Calculated properties

When a Si dopant on a Sn site in rutile tin(IV) oxide in P4_2/mnm (total magnetic moment 1 μB for q = +1 and 0 μB for q = 0) is calculated with HSE06, the E(+/0) - E_VBM is 0.49 eV and the donor ionization energy (+/0) is 2.37 eV. We ran HSE06 on a complex of an O vacancy defect and a Sr dopant on a Hf site in monoclinic hafnium dioxide in P2_1/c (O site with 3 Hf ligands, mean bond length 2.08 Å, net spin moment 1 μB when the charge is +1 and 0 μB when it is 0) (remark: one charge is never the lowest (negative U); the host itself traps this carrier about as well) and found that its E(+/0) - E_VBM is 0.49 eV and its donor ionization energy (+/0) is 5.23 eV. When an extra Ag atom in hydrogenated amorphous silicon nitride (SiN:H) with 20% H (mean over cells' lowest sites) is calculated with PBEsol on r2SCAN geometries (remark: not checked against measurements; the glass is a bond-switching model; the guest binds to a flaw of the glass in some cells), the E(+/−) - E_VBM is 2.00 eV. We ran HSE06 on a complex of a Fe interstitial and substitutional Zn in diamond cubic elemental silicon (most stable configuration of each charge state) and found that its acceptor ionization energy (0/−) is 0.78 eV, its pressure derivative of the (0/-1) level position above the valence-band maximum is -13 meV/GPa and its pressure coefficient of the depth of the (0/-1) charge transition level below the conduction band edge is -5 meV/GPa. When adsorbed Hf atom (Hf_ad) on free-standing monolayer 1T-SnS2 is calculated with rev-vdW-DF2 (remark: depends on the cell's size; the adatom has sunk in, nearly as a split interstitial; a carrier spreads over the cell; the same atoms are lower as another defect; such values missed their lab check), the E(+/0) - E_VBM is 0.99 eV, the donor ionization energy (+/0) is 0.49 eV and the (+1/0) charge transition level relative to the vacuum level is -5.95 eV. We ran r2SCAN on a B antisite on the N site in zinc-blende boron nitride (total magnetic moment 1 μB for q = -1 and 0 μB for q = -2) (remark: this method missed its lab check) and found that its E(−/2−) - E_VBM is 3.28 eV and its E_CBM - E(−/2−) is 1.72 eV. When a Ce dopant on a Si site in beta-trisilicon tetranitride is calculated with r2SCAN with HSE06 band edges (remark: less sure for a partly filled d or f shell; the host's gap may be too narrow; not checked against measurements), the E(−/2−) - E_VBM is 5.08 eV and the E_CBM - E(−/2−) is 0.69 eV. When a Mn dopant on a Nb site in ferroelectric lithium metaniobate in R3c is calculated with G0W0 from r2SCAN + r2SCAN relaxation energies (remark: less sure for a partly filled d or f shell; a charge may not be stable; the host's gap is unsure; a doubtful quasiparticle; not converged with the cell's size; not checked against measurements), the E(2+/+) - E_VBM is 1.07 eV. We ran r2SCAN with HSE06 band edges on a Cd dopant on a Nb site in B-niobia in C2/c (remark: a charge may not be stable; the host's gap is unsure; the carriers probably lie mostly on the host's atoms) and found that its E(3+/2+) - E_VBM is 0.89 eV, its E_CBM - E(3+/2+) is 3.17 eV, its E(2+/+) - E_VBM is 1.09 eV and its E_CBM - E(2+/+) is 2.97 eV. When a vanadium dopant on a Ti site in tetragonal barium titanium oxide in P4mm is calculated with r2SCAN with HSE06 band edges (remark: the perfect host is probably unstable at 0 K; less sure for a partly filled d or f shell; the host's gap is unsure; this method missed its lab check), the E(+/0) - E_VBM is 2.30 eV, the donor ionization energy (+/0) is 1.00 eV, the acceptor ionization energy (0/−) is 2.57 eV, the E_CBM - E(0/−) is 0.74 eV, the E(−/2−) - E_VBM is 2.84 eV and the E_CBM - E(−/2−) is 0.47 eV. We ran r2SCAN with HSE06 band edges on a Ni dopant on a Ta site in ferroelectric lithium metatantalate (remark: less sure for a partly filled d or f shell; a charge may not be stable; the host's gap is unsure; this method missed its lab check) and found that its E(−/2−) - E_VBM is 2.25 eV, its E_CBM - E(−/2−) is 3.19 eV, its E(2−/3−) - E_VBM is 2.34 eV and its E_CBM - E(2−/3−) is 3.10 eV. When a Sb dopant on a La site in hexagonal lanthanum(III) oxide in P-3m1 (M_tot = 0 μ_B at q = +2, M_tot = 1 μ_B at q = +1, metastable state at q = +1) is calculated with DD-r2SCAN (remark: one charge is never the lowest (negative U)), the E(2+/+) - E_VBM is 3.84 eV and the E_CBM - E(2+/+) is 2.19 eV.